Simulation summary

crystal & system & theory & remark & result \\
\hline
α-cristobalite SiO$_{2}$(101) surface with 4.9 single silanol groups/nm² & reaction O-B(OMe)2* + H2O → O-B(OH)(OMe)* + MeOH (co-reactant's ligand exchange; following O-H* + B(OMe)3 → O-B(OMe)2* + MeOH; the grafted B is bonded to one O of the surface), computational cell spanning 1.63 nm^2 & transition-state theory on HSE06-D3(BJ)//r2SCAN+rVV10 with a CCSD(T) cluster correction & r2SCAN+rVV10 missed its lab check on barriers; a higher saddle may lie on the way; the products lie above the transition state & log10 of the rate constant of crossing the barrier in s⁻¹ (from the adsorbed state, 300 °C) 3.8; log10 of the rate constant of crossing the barrier in s⁻¹ (from the adsorbed state, 400 °C) 4.9 \\
β-Si3N4(0001) with 6.0 NH2 and 6.0 NH per nm² & etch step (*N)2(*NH)SiF + HF(g) + iPrOH(g) → (*N)2SiF2···*NH2 + CH3(CH(CH3)(OH))(g) (HF adding across the Si-N back bond (to *NH), with iPrOH as the proton's relay), 1.50 nm² cell & transition-state theory on r2SCAN+rVV10 & this method missed its lab check on barriers; the products lie above the transition state & log10 of the rate constant of crossing the barrier in s⁻¹ (from the adsorbed state, 25 °C) -7.5; log10 of the rate constant of crossing the barrier in s⁻¹ (from the adsorbed state, 250 °C) 1.1; log10 of the rate constant of crossing the barrier in s⁻¹ (from the adsorbed state, 600 °C) 5.6 \\
(100) germanium with a 2×1 dimer reconstruction and every dimer atom singly H-terminated & etch step (*Ge)GeCl3 → *GeCl + GeCl2(g) (GeCl2 leaving; once the site has reacted with 2 HCl), lateral cell size: 1.28 nm² & transition-state theory on HSE06-D3(BJ)//r2SCAN+rVV10 with a ωB97M-V cluster correction & r2SCAN+rVV10 missed its lab check on barriers; the products lie above the transition state & log10 of the rate constant of crossing the barrier in s⁻¹ (25 °C) -1.1; log10 of the rate constant of crossing the barrier in s⁻¹ (250 °C) 5.1; log10 of the rate constant of crossing the barrier in s⁻¹ (600 °C) 8.5 \\
F-terminated Si(110) with one F per top-layer Si atom & etch step (*Si)SiF3 + Cl(g) → *Si• + SiClF3(g) (Cl• breaking the last Si-Si back bond; once the site has reacted with 2 F2), in-plane supercell area: 1.25 nm2 & transition-state theory on r2SCAN+rVV10 & this method missed its lab check on barriers; a barrierless path may exist; semilocal DFT tends to lower or remove radicals' barriers & log10 of the rate constant of crossing the barrier in s⁻¹ (from the adsorbed state, 25 °C) 8.8; log10 of the rate constant of crossing the barrier in s⁻¹ (from the adsorbed state, 250 °C) 10.3 \\